Computed values

amorphous In-Ga mixed oxide with a molar In-to-Ga ratio of 1:1, O atom (bonded to 1 In and 3 Ga; to 1 In and 2 Ga without the defect; 3.41 Å from the defect) at interstitial H (charge -1; as a hydroxyl; nearest metals Ga at 2.3 Å, Ga at 2.5 Å, In at 2.6 Å, Ga at 2.6 Å and In at 2.9 Å) by r2SCAN (remark: not checked against measurements; a learned potential made the glass; metals trap two of the electrons, and in HSE06 such forms are almost never as stable as charge +1; includes a lasting rearrangement of the glass; without the cell's charged background, about 0.2 eV higher per unit of positive charge; with the core hole its sign may differ) → initial-state O 1s binding-energy shift (relative to its element's mean in the defect-free film) 0.10 eV, initial-state O 1s binding-energy shift (relative to the same atom without the defect) 0.09 eV
CuAu-I ordered InGaAs2 (P-4m2), Pd on Ga's site, net spin 0 μB at charge +1 and 1 μB at charge 0 by HISS (remark: such barriers missed their lab check, and real ones can be far lower) → classical capture barrier from the configuration-coordinate curves (hole capture at charge 0) 0.00 eV, Marcus capture barrier (hole capture at charge 0) 0.00 eV
reaction Ir(MeCp)(cod)* → Ir(cyclo[CCH2CH2CHCHCH2CH2CH])(MeCp)* + H* on Ir(211) precovered with 5.5 H per nm², 1.82 nm² cell, cod: 1,5-cyclooctadiene by harmonic transition-state theory on optB88-vdW//rev-vdW-DF2 (remark: the same calculation in rev-vdW-DF2 missed its lab check on clean surfaces' barriers; the barrier may be far too high, as the path may not begin at the reactant's lowest pose; any barrier to entering the layer is left out; may be too fast, as any rise to the separated fragments isn't counted) → log10 of the reaction probability per collision from the gas (300 °C, if the layer doesn't block it) 0.0
NbN (P-6m2, No. 187), Osᵢ diffusion by r2SCAN → Bader charge of Os (in the lowest state) -0.40 e, magnetic moment of Os (in the lowest state) 0 μB, relaxation volume (in the lowest state) 25.3 Å³, shortest Os-N distance (in the lowest state) 1.90 Å, shortest Os-Nb distance (in the lowest state) 2.32 Å
reaction Si₃H₈* + Cl* → SiH₃SiH₂SiH₂* + HCl* on Si-terminated NbSi₂(10-12) precovered with 9.1 Cl per nm², surface cell area 1.53 nm² by harmonic transition-state theory on optB88-vdW//rev-vdW-DF2 (remark: the same calculation in rev-vdW-DF2 missed its lab check on clean surfaces' barriers; the surface itself rearranges; the layer rearranges into a lower form than its reference; the layer rearranges into a higher form than its reference, and a lower one may exist; the layer has a lower arrangement that the search missed; the barrier may be too high, as the path starts above the reactants' lowest state; the search may have missed a lower arrangement of the layer; may include a further rebuilding of the surface) → log10 of the backward rate constant in s⁻¹ (300 °C, per site at unit coverages) -6.5
CoAl (Pm-3m), in compression along [111], other stresses relaxed by r2SCAN → transverse strain (along [1-10], at 12% compressive strain) 2.2 %, transverse strain (along [1-10], at 14% compressive strain) 2.6 %, transverse strain (along [1-10], at 16% compressive strain) 3.0 %
wurtzite GaN (P63mc), Be on Ga's site next to interstitial F, charge -1, spin 1/2, about Cs symmetry, nucleus: Ga with 4 N at 1.96 to 1.97 Å, 2.46 Å from the atom with the most spin by HSE06 (remark: the isotropic part lacks core polarization) → isotropic ⁶⁹Ga hyperfine coupling a -81.3 MHz, axial ⁶⁹Ga hyperfine coupling b (A∥ = a + 2b) 2.89 MHz
gaseous SePh2, name: diphenylselenium by G0W0@ωB97X-D3(BJ)//ωB97X-D3(BJ) → binding energy of occupied level 7 (counted from the highest, with levels of like energy grouped) 12.4 eV, binding energy of occupied level 8 (counted from the highest, with levels of like energy grouped) 12.7 eV, binding energy of occupied level 9 (counted from the highest, with levels of like energy grouped) 13.0 eV, binding energy of occupied level 10 (counted from the highest, with levels of like energy grouped) 13.2 eV, binding energy of occupied level 11 (counted from the highest, with levels of like energy grouped) 14.0 eV, binding energy of occupied level 12 (counted from the highest, with levels of like energy grouped) 14.6 eV
B4 ZnO, interstitial lithium atom paired with a nitrogen atom occupying an oxygen lattice site (Liᵢ–N_O), charge 0, Cs symmetry, local vibrational mode: the 3rd highest of 6, mainly a stretch of Zn-N by r2SCAN (remark: its lab check passed, but had no case like this; may lie within the host's longitudinal optical band) → isotope shift of the harmonic wavenumber (¹⁵N in place of ¹⁴N at the defect's N) -15.2 cm-1
hydroxylated m-HfO₂(-111) surface (OH coverage: 2.3 nm⁻² terminal, 2.3 nm⁻² bridging), band of the antisymmetric Hf-O stretch of O bonded to three Hf (mixed with the skeletal bend at Hf bonded to seven O; antisymmetric Hf-O stretch of O bonded to two Hf; one mode per cell) at the reacting site before the step (O)2HfCl2* + H2O → (O)2HfCl(OH)* + HCl (earlier: HfCl4 binds at O-H and loses Cl as HCl, then the grafted group loses Cl as HCl to another O-H), cell area 1.3 nm² by r2SCAN+rVV10 → mean length of the stretching bonds 2.046 Å, Cartesian force constant between the bond's two atoms (along the bond) 8.8 eV/Å²
intermediate in the gas-phase ligand-exchange reaction In(C₂H₅)₂Cl + Zn(C₂H₅)₂ → In(C₂H₅)₃ + Zn(C₂H₅)Cl, off-pathway species, S = 0, with both reactant-side and product-side bonds by ωB97X-D3(BJ) → In-Cl distance (bond that the reaction breaks) 2.54 Å, In-Cl Mayer bond order (bond that the reaction breaks) 0.41, Zn-C distance (bond that the reaction breaks) 2.11 Å, Zn-C Mayer bond order (bond that the reaction breaks) 0.76, In-C distance (bond that the reaction forms) 2.46 Å, In-C Mayer bond order (bond that the reaction forms) 0.24
β-ZrF₄(100) with one additional formula unit of ZrF₄, ligand transfer F* + SiCl4 → Cl* + SiFCl3, which hands Cl to the added Zr atom (originally bonded to 6 F; already with 1 Cl in place of as many F), 1.54 nm² surface cell by ωB97M-V//r2SCAN+rVV10 (remark: r2SCAN+rVV10 missed its lab check on barriers) → activation barrier (from the adsorbed state) 0.79 eV, transition-state energy (relative to the separated reactants) 0.16 eV, reverse barrier (from the adsorbed products) 0.79 eV, overall barrier (largest rise from any state to a later one, desorption included) 0.79 eV
single Hf adatom at a triangular-microfacet step edge (B step) on the (111) face of Pt by transition-state theory on PBEsol (remark: the same calculation in r2SCAN+rVV10 missed its lab check on barriers; the adatom is metastable, as it's lower once it enters or rearranges the surface; the prefactor is assumed, and may be tenfold off; only a scale, as the barrier is under 3 kT) → rate per path of descending the step by exchange (100 °C) 2e+11 s⁻¹, rate per path of descending the step by exchange (250 °C) 3.9e+11 s⁻¹, rate per path of descending the step by exchange (400 °C) 5.8e+11 s⁻¹
alpha-Al₂O₃, zinc atom occupying an aluminum lattice site paired with a silicon atom occupying an aluminum lattice site (Zn_Al–Si_Al), lowest formation energy configuration for each q by HSE06 (remark: the pair may not be bound; not checked against measurements) → relaxation volume (charge -2, Fermi level at the valence band top) 15.1 Å³, relaxation volume (charge -2, Fermi level at the conduction band bottom) -1.3 Å³, slope of the formation energy with tensile biaxial strain in the (001) plane (charge -2, Fermi level at the valence band top) -612 meV/%, slope of the formation energy with tensile strain under uniaxial stress along [100] (charge -2, Fermi level at the valence band top, minimum over orientations) -237 meV/%, slope of the formation energy with tensile strain under uniaxial stress along [100] (charge -2, Fermi level at the valence band top, maximum over orientations) -199 meV/%
amorphous indium gallium zinc oxide with an atomic ratio of In:Ga:Zn = 1:3:6, O atom (bonded to 1 Ga and 2 Zn; to 1 Ga and 3 Zn without the defect; 3.24 Å from the defect) at an O vacancy (charge +2; the missing O was bonded to 4 Zn; nearest metals Zn at 2.4 Å, Zn at 2.8 Å, Zn at 3.0 Å, Zn at 3.1 Å and Ga at 3.6 Å) by r2SCAN (remark: such values missed their lab check; a learned potential made the glass; includes a lasting rearrangement of the glass) → quadrupole coupling C_Q of ¹⁷O 4.71 MHz, field-gradient asymmetry η 0.31
amorphous indium gallium zinc oxide with an atomic ratio of In:Ga:Zn = 2:1:3, O atom (neighbours Zn at 1.91 Å (which has 4 O), Zn at 1.91 Å (4 O), Zn at 1.96 Å (4 O), Zn at 2.30 Å (5 O); 2.58 Å from the defect) at an O vacancy (charge +2; the missing O was bonded to 1 In and 2 Zn; nearest metals Zn at 2.2 Å, Zn at 2.3 Å, In at 2.4 Å, Zn at 3.1 Å and In at 3.1 Å), broadening of 1 eV, energy axis shifted so the ZnO peak matches experiment by r2SCAN with a full core hole (remark: not checked against measurements; a learned potential made the glass) → peak cross-section of the O K-edge absorption (1st of 3 peaks) 0.80 Mb, peak cross-section of the O K-edge absorption (2nd of 3 peaks) 0.64 Mb, peak cross-section of the O K-edge absorption (3rd of 3 peaks) 0.68 Mb